{"compound": "Si(100)-(2×1), with one H on each dimer atom", "system": "band of the Si-H stretch of SiH bonded to three Si (one mode per cell) at the reacting site before the step Si-H* + B2H6 → Si-B2H5* + H2, 1.2 nm² cell", "method": "r2SCAN+rVV10", "remark": "not checked against measurements", "IR intensity per cell from the dynamic dipole normal to the surface [km/mol]": 18}
{"compound": "β-Si3N4(0001) with 6.0 NH2 and 6.0 NH per nm²", "system": "band of the C-C stretch of CH bonded to two C and Ru (the lower in wavenumber of 2 such; one mode per cell) at the reacting site after the step N-H* + RuCp2 → N-Ru(C5H5)* + CpH, 1.5 nm² cell", "method": "r2SCAN+rVV10", "remark": "not checked against measurements; the product may have lower forms", "IR intensity per cell from the dynamic dipole normal to the surface [km/mol]": 9.6}
{"compound": "MoF₅/Mo₃Si(110) (Si termination, N(CH₃)₂ precoverage 3.0 nm⁻²)", "system": "simulation cell of 1.35 nm² in the surface plane", "method": "rev-vdW-DF2", "remark": "this method missed its lab check on clean surfaces; the layer rearranges into a higher form than its reference, and a lower one may exist; an adsorbed state may be short-lived", "E_ads − E_ads(clean surface), positive if weaker [eV]": 0.36}
{"compound": "TiN(100) slab, bare before N was replaced by 2 O at 5.6 per nm²", "system": "recoil ejection of TiO from the surface, kick along the outward normal to the group TiO as a whole with ligands that it shared with its neighbours, which has 1 Ti-N, 3 Ti-O and 1 O-Ti bonds to the surface and whose Ti is outermost, 0.71 nm² cell at 0 K, one trajectory after a recoil of 13.4 eV", "method": "r2SCAN molecular dynamics", "peak force opposing TiO ejection [eV/Å]": 5.60, "upward displacement of the TiO at maximum restoring force [angstrom]": 0.610, "polar emission angle of TiO on clearing the surface [deg]": 31, "lateral KE of the ejected TiO as it comes clear [eV]": 0.12, "internal (rotational + vibrational) kinetic energy of the ejected TiO as it comes clear [eV]": 1.01, "kinetic energy Ek of the slab as the TiO comes free of the surface [eV]": 1.25}
{"compound": "VN", "space_group": "P-6m2", "system": "Mg migration by the vacancy mechanism, on V's site, paired with a vacancy of V", "method": "PBEsol on r2SCAN geometries", "remark": "not checked against measurements; a structure wasn't relaxed in its final electronic state; activation energies built on it missed their lab check", "migration barrier within the (001) plane [eV]": 2.73, "upper bound on the 3D migration barrier [eV]": 3.17, "energy of the highest solute–vacancy exchange transition state above the lowest-energy solute–vacancy pair [eV]": 1.02}
{"compound": "alpha-aluminium oxide", "space_group": "R3̄c", "system": "Mn_Al, charge 0, spin 2, about C1 symmetry, nucleus: O with 3 Al at 1.87 to 2.00 Å and 1 Mn at 1.88 Å, 1.88 Å from the atom with the most spin", "method": "r2SCAN on HSE06 geometries", "atomic spin population (Voronoi partitioning) [electrons]": 0.019}
{"compound": "cubic boron nitride (BN)", "space_group": "F4̄3m", "system": "nearest-neighbor Be_B–Si_B pair, charge 0, atom: N with 2 B at 1.53 Å, 1 Si at 1.65 Å and 1 Be at 1.66 Å, 1.7 Å from the defect", "method": "DFT-r2SCAN", "ground-state Bader charge of N [e]": -2.29, "N Bader charge variation ΔQ with respect to the perfect lattice [e]": -0.10}
{"compound": "amorphous In-Zn oxide (In:Zn = 1:2)", "system": "Zn atom (bonded to 4 O at 1.93 to 2.04 Å), defect-free, quenched sample 7", "method": "r2SCAN with semicore states", "remark": "such values missed their lab check; a learned potential made the glass", "⁶⁷Zn quadrupolar coupling constant C_Q [MHz]": -18.3}
{"compound": "the reaction IrO(Cp)* → IrO* + (Cp)* on Ir(100)", "method": "harmonic transition-state theory on r2SCAN+rVV10//rev-vdW-DF2", "remark": "the same calculation in rev-vdW-DF2 missed its lab check on barriers", "log₁₀(k_−1/s⁻¹), reverse step, per site with θ = 1 for each reacting adsorbate, T = 300 °C": -1.9}
{"compound": "hydroxylated α-cristobalite SiO₂(101) (single silanols, 4.9 OH/nm²)", "system": "reaction O-Ta(NMe2)4* + N2H4 → O-Ta(NMe2)3(NHNH2)* + HNMe2 (co-reactant's ligand exchange; following O-H* + Ta(NMe2)5 → O-Ta(NMe2)4* + HNMe2; the grafted Ta is bonded to one O of the surface), periodic cell with a 1.63 nm² cross section", "method": "RPBE//r2SCAN+rVV10", "remark": "r2SCAN+rVV10 missed its lab check on barriers; a barrierless path may exist; a higher saddle may lie on the way; the saddle covers only a later part of the step", "E_act, referenced to the start of the path [eV]": 0.01, "transition-state energy relative to the separated reactants [eV]": -0.21, "overall energy barrier including desorption (largest rise from any state to a subsequent one) [eV]": 0.09}
{"compound": "gas-phase dissociative ionization e⁻ + Hf(NMe2)2 → Hf(NMe2) + NMe2⁺ (rearranged) + 2 e⁻", "method": "ωB97M-V//ωB97X-D3(BJ)", "remark": "not checked against measurements", "thermodynamic threshold energy at 0 K [eV]": 9.64}
{"compound": "amorphous In-Ga-Zn oxide (In:Ga:Zn = 1:3:2)", "system": "H atom (neighbours Ga at 1.69 Å (which has 3 O), Ga at 1.73 Å (3 O); nearest O at 2.63 and 2.64 Å) at an O vacancy holding one H (charge 0; as H on metal; the missing O was bonded to 1 In and 2 Ga; nearest metals Ga at 1.8 Å, Ga at 2.0 Å, In at 2.4 Å, Zn at 3.3 Å and In at 3.6 Å)", "method": "LAK on r2SCAN geometries", "remark": "a learned potential made the glass; this form is never the stable one in HSE06", "l = 0 component of the spin population in the atom's PAW augmentation sphere [electrons]": 0.005}
{"compound": "antiferrodistortive strontium titanium oxide", "system": "Hg_Ti, charge -1, spin 1/2, about C1 symmetry, nucleus: Ti with 6 O at 1.86 to 2.03 Å, 3.95 Å from the atom with the most spin", "method": "r2SCAN on HSE06 geometries", "remark": "this charge is never the stable one; some of the distortion may be the host's own", "e²qQ/h of ⁴⁷Ti [MHz]": -17.0, "atomic spin population (Voronoi partitioning) [electrons]": 0.015}
{"compound": "the reaction CH3OH* → CH3O* + H* on Mo(321) precovered with 2.4 (Cp) per nm²", "system": "1.67 nm² cell", "method": "harmonic transition-state theory on optB88-vdW//rev-vdW-DF2", "remark": "the same calculation in rev-vdW-DF2 missed its lab check on clean surfaces' barriers; the layer has a lower arrangement that the search missed; any barrier to entering the layer is left out", "log10 of the probability of reaction per impinging gas molecule at 300 °C, provided the layer does not block it": 0.0}
{"compound": "α-phase Ga₂O₃ (space group R-3c) with 3.12% of the Ga atoms replaced by Sb (1.3×10²¹ cm⁻³)", "system": "periodic charge-neutral doping, pristine r2SCAN lattice constants, SOC not included", "method": "DFT-r2SCAN", "remark": "not checked against measurements; the conduction band edge is ill-defined", "energy of the lowest split conduction-band-edge level in the doped crystal relative to the undoped edge [eV]": -1.177, "spectral weight (split conduction band edge, lowest level) [%]": 35, "energy of the second-lowest split conduction-band-edge level in the doped crystal relative to the undoped edge [eV]": 0.423, "spectral weight of the second-lowest level of the split conduction band edge [%]": 64}
{"compound": "orthorhombic antipolar ZrO₂ (space group No. 61, Pbca) containing gallium on 6.25% of its cation sites and charge-balancing oxygen vacancies on 1.56% of its O sites", "system": "polar-phase (111) in-plane lattice, ε∥ = +3%, this phase in its lowest-energy epitaxial orientation, single quasirandom Zr₃₀Ga₂O₆₃ supercell", "method": "DFT (LDA)", "remark": "not checked against measurements", "smallest pseudocubic lattice constant [angstrom]": 5.050, "pseudocubic lattice parameter bpc, with apc ≤ bpc ≤ cpc [angstrom]": 5.087, "longest cell edge in the pseudocubic setting [angstrom]": 5.241}